## α-Al2O3 (R-3c), Pd on Al's site, charge +1, no free-carrier scattering, 1e20 defects/cm³, averaged over directions
PBEsol (partly with r²SCAN force constants) + T-matrix and Boltzmann transport results
remark: the same calculation in r2SCAN missed its lab check on dopants that give free carriers; the defect's scattering is probably a little low
lattice thermal conductivity at 300 K (with only the defect's force-constant change): 34.2 W/(m K)

## reaction TaCl5* + Al* → TaCl4* + AlCl* on Al-terminated Al3Ta(110)
harmonic transition-state theory on r²SCAN+rVV10//rev-vdW-DF2 results
remark: the same calculation in rev-vdW-DF2 missed its lab check on barriers; a lower path, on which other bonds change too, may exist
log10 of the forward rate constant in s⁻¹ (200 °C, per site at unit coverages): 1.0
log10 of the forward rate constant in s⁻¹ (300 °C, per site at unit coverages): 3.1
log10 of the forward rate constant in s⁻¹ (400 °C, per site at unit coverages): 4.6